First-principles data

Si(110) surface with each topmost Si atom bonded to one H atom, etch step (*Si)(*SiH)2Si• + SF4(g) → (*Si)(*SiH)2SiF + SF3(g) (the dangling bond taking F from SF4), 1.25 nm² surface cell | r2SCAN+rVV10 (remark: a structure isn't fully relaxed) | length of the newly formed Si–F bond in the product 1.62 Å
β-Si3N4(0001) with 6.0 OH and 6.0 NH per nm², etch step (*N)2(*NH)Si(OH) + HF(g) → (*N)2(*NH)SiF + H2O(g) (HF replacing OH), 1.50 nm² cell | r2SCAN+rVV10 (remark: the surface is metastable, as it has a lower form) | length of the newly formed Si–F bond in the product 1.60 Å